Calculated properties

formula; symmetry; case; functional; remark; result
TiPt2CoGe2 (titanium platinum cobalt germanide); P-6m2, no. 187; -; DFT-HSE06; -; net spin moment 0.4 μB/atom
AgNa2AsS4; Pmn2_1, no. 31; -; DFT-PBEsol; -; electron effective mass 0.31 m0
TiW2NiSi4 (titanium tungsten nickel silicide); Pm, no. 6; +2.4% [010] uniaxial strain; OFR2; -; theoretical bandgap 0.0 eV
Sn3Si3C4Ge2; P3m1; at 1 GPa; CHGNet 0.3.0 (machine-learned potential); -; cell volume per atom 16 Å3/atom
TiCrAs (titanium chromium arsenide); P-62m, no. 189; -; LAK; -; cell volume per atom 14 Å3/atom
W6PtRh; P4/mmm; -; DFT-r2SCAN; -; "unit cell dimension a 3.962 Å; lattice constant c 7.922 Å; density ρ 18.71 g/cc; average nearest-neighbor distance 2.794 Å; distance from tungsten to the closest atom in its first coordination shell 2.792 Å; maximum distance from W to its first-shell neighbors 2.811 Å"
Ce5P4S; Immm, no. 71; -; DFT-PBEsol; -; "polycrystalline P-wave velocity 5.003 km/s; transverse elastic wave velocity in the polycrystal 2.964 km/s; Debye characteristic temperature from elastic data 343.2 K"
intermetallic CrMg6; Fm-3m, no. 225; -; DFT-PBEsol; not the ground state; cell volume per atom 23 Å3/atom